Simulation summary

| crystal | system | method | remark | Ga 2p XPS binding energy shift vs. the mean over Ga atoms in the defect-free film [eV] |
|---|---|---|---|---|
| a-In-Ga-O (cation ratio In:Ga = 1:5) | Ga atom (with a share of the trapped electrons; neighbours O at 1.88, 1.91 and 1.93 Å; nearest metal In at 2.63 Å; 2.63 Å from the defect) at interstitial H (charge -1; as a hydroxyl; nearest metals Ga at 2.5 Å, Ga at 2.5 Å, Ga at 2.6 Å, Ga at 2.6 Å and Ga at 2.9 Å) | LAK ΔSCF on r2SCAN geometries | not checked against measurements; a learned potential made the glass; metals trap two of the electrons, and in HSE06 such forms are almost never as stable as charge +1; includes a lasting rearrangement of the glass; without the cell's charged background, about 0.2 eV higher per unit of positive charge | -0.45 |
| In-Ga-Zn oxide (amorphous, 1:4:1 metal atomic ratio) | Ga atom (neighbours O at 1.83, 1.88 and 1.96 Å; H at 1.54 Å; nearest metal Ga at 2.81 Å; 1.54 Å from the defect) at interstitial H (charge -1; as H on metal; nearest metals Ga at 1.5 Å, Ga at 2.6 Å, Ga at 2.6 Å, In at 2.9 Å and Zn at 3.2 Å) | r2SCAN ΔSCF | not checked against measurements; a learned potential made the glass; usually not the lowest form at this charge; includes a lasting rearrangement of the glass; without the cell's charged background, about 0.2 eV higher per unit of positive charge | -0.07 |